Calculated properties

When Ca$_3$GeS (Pm$\bar{3}$m) is calculated with DFT-PBE, the lattice constant a is 5.256 Å, the density is 2.573 g/cm³, the mean distance to the nearest neighbour is 2.845 Å and the mean distance from S to its 6 nearest neighbours is 2.628 Å.